At the PET-OMATPES, in a cluster expansion on structures that the potential relaxed and DFT didn't level, Mn2Co3NiSi2 (space group R3m) (pair: Co Ni) shows an anti-site defect concentration at T = 1000 K (MLIP-trained CE) of 75 % and a cluster-expansion ordering energy based on a machine-learned interatomic potential of 2 meV per atom.